Compound & Case & Theory & Remark & no-phonon line energy for hole trapping by the defect in charge state -1 [eV] & Relaxation energy for hole capture in charge state -1 [eV] & ⟨ħω⟩ (h⁺ capture, initial q = -1) [meV] & Lower bound on the Huang–Rhys factor S for hole capture in charge state -1 & Classical NMP hole-capture barrier (initial charge state -1) [eV] & Peak emission energy Eem for hole capture at charge -1 (if radiative) [eV] \\
\hline
beta-SrCN2 & Cu_i & r2SCAN with HSE06 band edges & further charges may be stable & 3.37 & 1.33 & 29 & 46.7 & 0.78 & 2.04 \\